Calculated properties

europium dihydride in Fm-3m, cubic
functional: PBEsol
formation energy: -0.6 eV/atom

HfZrGeO6 in P3m1
functional: PBEsol
formation energy: -2.7 eV/atom

Sr3As4 in Fdd2, orthorhombic
functional: r2SCAN
formation energy: -1.2 eV/atom

PdAu in R-3m
functional: PBEsol
formation energy: -0.1 eV/atom